{"formula": "CoFe", "sg": "R-3m, No. 166", "case": "(11-20) face, 7.4 Å thick film", "xc": "GGA-PBEsol", "nearest-neighbor distance averaged over all atoms [Å]": 2.390, "vertical distance between the film's topmost and bottommost nuclei [Å]": 6.221, "shortest interatomic distance [Å]": 2.335}
{"formula": "InAlCTe", "sg": "R3m, No. 160", "case": "(11-20) face, 7.2 Å thick film", "xc": "GGA-PBEsol", "nearest-neighbor distance averaged over all atoms [Å]": 2.202, "vertical distance between the film's topmost and bottommost nuclei [Å]": 6.839, "shortest interatomic distance [Å]": 1.907}
{"formula": "GaTeCl", "sg": "Pnnm, No. 58", "case": "sheet, 3-layer slab", "xc": "PBE+D3(BJ)", "nearest-neighbor distance averaged over all atoms [Å]": 2.352, "vertical height h between the lowest and highest atoms [Å]": 19.56, "average spacing between adjacent layers [Å]": 7.188}
{"formula": "reidite (ZrSiO4)", "case": "(001) face, 13.3 Å thick film", "xc": "GGA-PBE", "nearest-neighbor distance averaged over all atoms [Å]": 1.744, "vertical distance between the film's topmost and bottommost nuclei [Å]": 12.35, "shortest interatomic distance [Å]": 1.666}
{"formula": "AlB2-type ScB2", "sg": "P6/mmm, No. 191", "case": "(11-20) face, 7.8 Å thick film", "xc": "GGA-PBEsol", "nearest-neighbor distance averaged over all atoms [Å]": 1.960, "vertical distance between the film's topmost and bottommost nuclei [Å]": 6.411, "shortest interatomic distance [Å]": 1.625}
{"formula": "covellite CuS", "sg": "P63/mmc, No. 194", "case": "(0001) face, 13.5 Å thick film", "xc": "GGA-PBEsol", "nearest-neighbor distance averaged over all atoms [Å]": 2.195, "vertical distance between the film's topmost and bottommost nuclei [Å]": 10.76, "shortest interatomic distance [Å]": 2.168}
{"formula": "MoGeSi", "sg": "I4mm, No. 107", "case": "(110) face, 9.2 Å thick film", "xc": "GGA-PBEsol", "nearest-neighbor distance averaged over all atoms [Å]": 2.554, "vertical distance between the film's topmost and bottommost nuclei [Å]": 7.085, "shortest interatomic distance [Å]": 2.502}
{"formula": "EuO", "sg": "Fm-3m", "case": "(001) surface, 5.1 Å film", "xc": "GGA-PBE", "nearest-neighbor distance averaged over all atoms [Å]": 2.353, "vertical distance between the film's topmost and bottommost nuclei [Å]": 2.569, "shortest interatomic distance [Å]": 2.353}
{"formula": "PtNiSi2", "case": "(010) film, about 12 Å thick (on the ordered crystal's own axes), with Ir for the outermost Pt", "xc": "GGA-PBE", "nearest-neighbor distance averaged over all atoms [Å]": 2.319, "vertical height h between the lowest and highest atoms [Å]": 10.44, "nearest-neighbor distance between a substituted site and the rest of the film [Å]": 2.320}
{"formula": "Hg3SeTe2", "sg": "P3m1, No. 156", "case": "(11-20) face, 4.5 Å thick film", "xc": "GGA-PBEsol", "nearest-neighbor distance averaged over all atoms [Å]": 2.670, "vertical distance between the film's topmost and bottommost nuclei [Å]": 2.942, "shortest interatomic distance [Å]": 2.585}
{"formula": "ScInO3", "sg": "C2/m", "case": "(100) surface, 11.5 Å film", "xc": "GGA-PBE", "nearest-neighbor distance averaged over all atoms [Å]": 2.092, "vertical distance between the film's topmost and bottommost nuclei [Å]": 10.10, "shortest interatomic distance [Å]": 2.018}
{"formula": "Fe2RhCo", "sg": "P4/mmm", "case": "(110) surface, 4.1 Å film", "xc": "GGA-PBEsol", "nearest-neighbor distance averaged over all atoms [Å]": 2.384, "vertical distance between the film's topmost and bottommost nuclei [Å]": 2.038, "shortest interatomic distance [Å]": 2.342}
{"formula": "RuFe2", "sg": "Fmmm", "case": "(100) surface, 4.3 Å film", "xc": "GGA-PBE", "nearest-neighbor distance averaged over all atoms [Å]": 2.415, "vertical distance between the film's topmost and bottommost nuclei [Å]": 2.689, "shortest interatomic distance [Å]": 2.381}
{"formula": "HfPtS2Se2", "sg": "Pm, No. 6", "case": "sheet, 1 layer thick", "xc": "r2SCAN+D3(BJ)", "nearest-neighbor distance averaged over all atoms [Å]": 2.470, "vertical height h between the lowest and highest atoms [Å]": 3.205, "lattice parameter along the a axis [Å]": 3.645, "cell length b [Å]": 6.025}
{"formula": "NaI", "sg": "Fm-3m", "case": "(110) surface, 6.8 Å film", "xc": "GGA-PBEsol", "nearest-neighbor distance averaged over all atoms [Å]": 3.145, "vertical distance between the film's topmost and bottommost nuclei [Å]": 4.556, "shortest interatomic distance [Å]": 3.084}
{"formula": "Pb2STe", "sg": "C2/m", "case": "(010) surface, 17.6 Å film", "xc": "GGA-PBEsol", "nearest-neighbor distance averaged over all atoms [Å]": 2.861, "vertical distance between the film's topmost and bottommost nuclei [Å]": 16.09, "shortest interatomic distance [Å]": 2.744}
{"formula": "NbSSe", "sg": "R3m, No. 160", "case": "sheet, 3-layer slab", "xc": "PBE+D3(BJ)", "nearest-neighbor distance averaged over all atoms [Å]": 2.508, "vertical height h between the lowest and highest atoms [Å]": 15.38, "average spacing between adjacent layers [Å]": 6.063}
{"formula": "SiC", "sg": "P63/mmc, No. 194", "case": "(10-10) face, 7.4 Å thick film", "xc": "GGA-PBEsol", "nearest-neighbor distance averaged over all atoms [Å]": 1.986, "vertical distance between the film's topmost and bottommost nuclei [Å]": 6.380, "shortest interatomic distance [Å]": 1.960}
{"formula": "TiSiN2O", "sg": "Cc, No. 9", "case": "(010) face, 5.8 Å thick film", "xc": "GGA-PBEsol", "nearest-neighbor distance averaged over all atoms [Å]": 1.687, "vertical distance between the film's topmost and bottommost nuclei [Å]": 5.474, "shortest interatomic distance [Å]": 1.611}
{"formula": "AgGaTe2", "sg": "I-42d", "case": "(110) surface, 4.5 Å film", "xc": "GGA-PBEsol", "nearest-neighbor distance averaged over all atoms [Å]": 2.583, "vertical distance between the film's topmost and bottommost nuclei [Å]": 3.352, "shortest interatomic distance [Å]": 2.536}
{"formula": "MgPb4SnS6", "sg": "P2/m, No. 10", "case": "(110) face, 7.2 Å thick film", "xc": "GGA-PBE", "nearest-neighbor distance averaged over all atoms [Å]": 2.602, "vertical distance between the film's topmost and bottommost nuclei [Å]": 5.661, "shortest interatomic distance [Å]": 2.473}
{"formula": "ordered PbS0.75Se0.25", "sg": "R-3m, No. 166", "case": "(11-20) face, 10.7 Å thick film", "xc": "GGA-PBE", "nearest-neighbor distance averaged over all atoms [Å]": 2.840, "vertical distance between the film's topmost and bottommost nuclei [Å]": 8.707, "shortest interatomic distance [Å]": 2.748}
{"formula": "3R-NbS2", "sg": "R3m, No. 160", "case": "sheet, 4-layer slab", "xc": "PBE+D3(BJ)", "nearest-neighbor distance averaged over all atoms [Å]": 2.466, "vertical height h between the lowest and highest atoms [Å]": 20.90, "average spacing between adjacent layers [Å]": 5.921}
{"formula": "zincite (ZnO)", "case": "(10-10) face, 11.4 Å thick film", "xc": "GGA-PBE", "nearest-neighbor distance averaged over all atoms [Å]": 1.944, "vertical distance between the film's topmost and bottommost nuclei [Å]": 9.492, "shortest interatomic distance [Å]": 1.866}